Computed values

a free-standing (111) film of 6 cation layers cut from polar orthorhombic (Pca21) ZrO2, polar axis c, 1×2 cell, with 2 × (OH⁻ added on the positive face and H⁺ added on the negative face), doped with 1 Si for Zr per 92 Å² cell, dopants in the outermost cation layer at the polarization's negative face by r2SCAN on r2SCAN+rVV10 geometries (remark: not checked against measurements) => solution energy with α-cristobalite consumed and monoclinic ZrO₂ released 0.679 eV per Si
free-standing (101) slab of tetragonal (P42/nmc) Hf₀.₅Zr₀.₅O₂ with 6 cation layers, indexed on a 3.6 × 3.6 × 5.2 Å cell, Hf and Zr in alternate planes, 1×2 cell, bare, doped with 1 Si for Hf per 90 Å² cell, dopants in the middle layers by LDA on r2SCAN+rVV10 geometries (remark: not checked against measurements) => solution energy with α-cristobalite consumed and monoclinic HfO₂ released 0.564 eV per Si